r2SCAN molecular dynamics predicts that one impact of a neutral 25 eV Ar atom on α-quartz SiO2(0001) (9.7 geminal silanols per nm²) with 6.3 OH per nm² replaced by F (incident along the normal, aimed at a point 0.1 Å from the highest Si atom, on a line that passes 1.10 Å from F 0.1 Å above the top and 1.50 Å from O 0.4 Å below the top, slab at 0 K) (remark: the total energy wasn't well conserved; one trajectory, not a mean) has a max. recoil energy (target Si atoms) of 2.33 eV, a max. recoil energy (target O atoms) of 4.19 eV, a max. recoil energy (target H atoms) of 0.63 eV and a max. recoil energy (target F atoms) of 8.00 eV.